Computed values

crystal & space group & case & experimental value & theory & PBE band gap [eV] \\
\hline
AcAlO$_3$ & #221 & compare: mixture & - & DFT-PBE & 4.12 \\
cubic barium titanate & #221 & compare: structure & band gap 3.41 eV (thermal gap from high-temperature equilibrium conductivity (above 600 C), conductivity minimum vs PO2) & DFT-PBE & 1.78 \\
CsBaInTe$_3$ & #63 & compare: mixture & - & DFT-PBE & 0.77 \\
β-lithium nitride & - & compare: structure & Li3N (P6/mmm): band gap 2.2 eV (300 K) & DFT-PBE & 1.26 \\